First-principles data

| crystal | system | method | remark | ΔE‡ (forward) [eV] | activation energy of the reverse reaction [eV] | total-energy change from initial to final state [eV] |
|---|---|---|---|---|---|---|
| regular Hf-O bond near the interface of HfSiO4 on Si(001) | 1.4 Å into the amorphous HfSiO4 from interface 1, the upper (001) face of Si against HfSiO4, total charge 0, reaction: Hf-O + H2O → Hf-OH + H-O | HSE06 | one path at one site in one model; the bonds that change differ from those named; not checked against measurements | 1.64 | 0.49 | 1.15 |
| vacant O site near the interface of SiO2 on the (110) surface of Si0.75Ge0.25 strained to Si | 0.1 Å into the Si0.75Ge0.25 from interface 1, total charge 0, reaction: Si-Si + H2 → Si-H + H-Si | HSE06 | one path at one site in one model; not checked against measurements | 2.23 | 2.51 | -0.28 |